{"compound": "GaNiMgSr", "space_group": "R3m", "system": "neutral nickel-on-magnesium antisite defect, 32-atom host supercell, chemical potentials taken from the elemental phases", "method": "HSE", "remark": "doubtful: it includes the strain energy of another functional's geometry", "E_f [eV]": 0.17}